crystal	space group	case	measured	method	remark	result
LaMnAl3	Pm-3m	-	-	r2SCAN+SOC	-	N(E) within ~0.4 eV of EF 0.329 states/eV per atom
Ti2Ge	I4/mmm	-	-	r²SCAN	-	N(E) within ~0.4 eV of EF 0.926 states/eV per atom
Zr4GaSnC2	P-6m2	-	-	HISS	-	N(E) within ~0.4 eV of EF 0.252 states/eV per atom
AgInTe4	P-1	-	-	PBEsol	-	calculated Eg 0.00 eV
LaZr4Se8	R-3m	Te substituting for Se (3-fold site), 1 of 16 replaced	-	BEEF-vdW	doubtful: it includes the strain energy of another functional's geometry	substitution energy 0.76 eV
Mg2PdAl	P6_3/mmc	-	-	rev-vdW-DF2	-	N(E) within ~0.2 eV of EF 0.318 states/eV per atom
Magnéli phase Ti6O11	-	-	formation enthalpy -5248.1 kJ/mol (298 K)	PBEsol	doubtful	formation energy from the elements -3.10 eV/atom
InP	P4_2/mnm	(100) facet, 7.2 Å thick	InP (F-43m): ionisation energy 5.65 eV ((100) face, cleaned and annealed surface, UV photoemission)	PBEsol	-	E_vac − E_VBM 5.25 eV
Zr2Pt3Se10	P-3m1	Sb substituting for Se (site 4 of 5), 1 of 30 replaced	-	rVV10	-	substitution energy 2.01 eV
RbKZrCl6	I-4	-	-	WC	-	mean atomic volume 29.1 Å^3/atom
CoNiAs	P-62m	(10-10) facet, 10.4 Å thick	-	HSE06	doubtful: it includes the strain energy of another functional's geometry	surface energy γ 1.79 J m-2
CsMnF4	P4/n	neutral Mn vacancy, 24-atom cell, from the pure elements	-	LDA	doubtful: it includes the strain energy of another functional's geometry	E_form 7.44 eV
Pb3Sn3Se2Te4	Cm	neutral Pb vacancy defect (site 1 of 3), 36-atom supercell, elemental reference states	-	PBEsol	doubtful	E_form 1.05 eV
AgCuIn2Bi2	F222	-	-	PBEsol	-	lowest zone-center optical phonon frequency (negative if imaginary) 36.79 cm-1
ordered PuSb0.5P0.5	P4/mmm	-	-	HSE06	-	calculated Eg 0.00 eV
Pt7PdGe2Si6	Pm	neutral Pt vacancy defect (site 3 of 7), 32-atom supercell, elemental reference states	-	SevenNet-l3i5 (machine-learned potential)	-	E_form 1.50 eV
ScAl2N3	Cm	neutral Al-on-Sc antisite defect (site 2 of 2), supercell of 36 atoms	-	LDA	-	calculated largest spacing between adjacent energy levels near the Fermi level 3.437 eV; calculated highest occupied to lowest unoccupied eigenvalue gap 3.437 eV
Rb2PdF2Cl2	Cmmm	neutral native Cl interstitial, 28-atom supercell, elemental reference states	-	MACE-MPA-0 (machine-learned potential)	-	E_form 0.00 eV
CaCuSb	P6_3/mmc	Sr substituting for Ca, 1 of 8 replaced	-	r²SCAN	-	lattice parameter a 4.442 Å; lattice parameter c 8.328 Å; avg. dopant–NN distance (12 neighbors) 3.341 Å; atomic volume change ΔΩ/Ω0 1.540 %
Mo3SnS6Se2	P3m1	neutral Mo vacancy (site 3 of 3), 36-atom cell	-	SG4	-	N(E) within ~0.4 eV of EF 0.261 states/eV per atom
Ca3PtGa3Sn2	P31m	neutral Sn-on-Ga antisite defect, 27-atom supercell, elemental reference states	-	r²SCAN	-	E_form -0.04 eV
Cs3Bi3S3Te2Se	Cm	-	-	PBEsol	-	formation energy from the elements -0.73 eV/atom
Nb8Fe2PdSb4	C2	Mo substituting for Nb, 1 in 16	-	r²SCAN	-	N(E) within ~0.4 eV of EF 0.720 states/eV per atom
Ruddlesden-Popper Ba2ZrO4	-	vanadium substituting for Zr, 1 of 5 replaced	-	PBEsol	-	cell spin magnetic moment 1 μ_B; largest atomic spin magnetic moment 0.754 μ_B